* non-crystalline InGaZnO₄, O atom (bonded to 1 In, 1 Ga and 1 Zn; 2.93 Å from the defect) at an O vacancy (charge +2; the missing O was bonded to 1 In, 2 Ga and 1 Zn; nearest metals Ga at 2.3 Å, In at 2.4 Å, Ga at 2.5 Å, Ga at 2.8 Å and Zn at 2.9 Å): HSE06 on r²SCAN geometries (remark: such values missed their lab check; a learned potential made the glass) C_Q(¹⁷O) 4.69 MHz